DFT results

KIr(PO4)2 (C2/m) by r²SCAN → main component V<sub>zz</sub> of the EFG tensor at Ir -32.6 ×10²¹ V/m², η<sub>Q</sub>(Ir) 0.51
strontium pyrovanadate (C2/m, No. 12), 300 K by r²SCAN → median heat-carrier MFP 8.3 nm, median lifetime of heat-carrying phonons 3.1 ps
Ca3Ir4Ga4 (I-43m), 193Ir Mössbauer spectrum by r²SCAN → nuclear quadrupole splitting of Ir -2.58 mm/s, main component V<sub>zz</sub> of the EFG tensor at Ir -16.7 ×10²¹ V/m², η<sub>Q</sub>(Ir) 0.00
EuMgGe (Pnma, No. 62) by r2SCAN+U → Curie–Weiss temperature -9.3 K
Zr–Al–Cu glass (63 at.% Zr, 22 at.% Al and 15 at.% Cu) by r²SCAN (remark: a learned potential made the glass) → Young modulus 75.412 GPa
Ni<sub>3</sub>Ir (Cmmm, No. 65) by r2SCAN with spin–orbit coupling → Ir orbital magnetic moment (spin quantization axis along b) 0.060 μB, orbital moment of Ir for a-axis magnetisation 0.053 μB
Pb5Zr4TiO15 (Cm), electrons by HSE06 with spin–orbit coupling → Seebeck coefficient α for a doping density of 1e+18/cm³ at 900 K -626 μV K⁻¹, Seebeck coefficient α for a doping density of 1e+19/cm³ at 900 K -428 μV K⁻¹, Seebeck coefficient α for a doping density of 1e+20/cm³ at 900 K -235 μV K⁻¹, Seebeck coefficient α for a doping density of 1e+21/cm³ at 900 K -81 μV K⁻¹
V2IrPd (Pmmn), 193Ir Mössbauer spectrum by r²SCAN → nuclear quadrupole splitting of Ir 0.52 mm/s, main component V<sub>zz</sub> of the EFG tensor at Ir 3.12 ×10²¹ V/m², η<sub>Q</sub>(Ir) 0.66